First-principles data

[optB86b-vdW on r²SCAN geometries] Ag (Fm-3m), W migration by the vacancy mechanism, on Ag's site, paired with a vacancy of Ag: magnetic moment of W (at the transition state) = 2.13 μB